Crystal	Space group	Case	Theory	Remark	Magnetization M [μB per atom]	lab value
FePt2Ni	P4/mmm	-	DFT-PBE	-	1.05	-
MnTiAsSb	P3m1	(11-20) surface, 3.7 Å film	DFT-PBEsol	-	1.09	-
Ni	-	-	DFT (LDA)	-	0.62	saturation moment per atom = 0.6 μB (bulk value)
orthorhombic Co1 Fe2 Mn1	Imm2, no. 44	(010)-oriented surface, 8.1 Å thick layer	DFT-PBE	-	2.25	-
CoNi2Cu	Pmm2	-	DFT-PBEsol	-	0.68	-
cubic Fe1 Pb1 Ru2	Fm-3m, no. 225	(110)-oriented surface, 8.8 Å thick layer	DFT-PBEsol	-	0.89	-
orthorhombic B1 Fe1	Pnma, no. 62	-	MS2	-	0.62	saturation moment per atom = 0.56 μB (extrapolated to 0 K)
MgMn6Al3As3	P-6m2	-	LAK	-	1.14	-
cubic Fe4 Li1 Mg1 O8	F-43m, no. 216	-	PBE+U	not the ground state	1.36	-
tetragonal Co1 Ni1 Pt1	I4mm, no. 107	(110)-oriented surface, 3.7 Å thick layer	DFT (r2SCAN)	-	1.10	-
monoclinic Pt1 Se2 Te2 V1	Cm, no. 8	freestanding sheet, 2L	optB88-vdW	-	0.14	-
orthorhombic Au1 Co1 Fe2	Pmmm, no. 47	(110)-oriented surface, 8.7 Å thick layer	DFT-PBE	-	1.83	-
orthorhombic Co2 Fe3 Ni2 W1	Cmm2, no. 35	-	DFT (LDA)	-	0.86	-
cubic Fe1 Mn1 Pd1 Si1	F-43m, no. 216	(110)-oriented surface, 4.1 Å thick layer	DFT (r2SCAN)	-	1.54	-
B2 GdCd	-	(110)-oriented surface, 21.0 Å thick layer	DFT-PBEsol	-	3.76	-
tetragonal Mn1 Pt1	P4/mmm, no. 123	(110)-oriented surface, 10.1 Å thick layer	DFT-PBEsol	not the ground state	2.18	-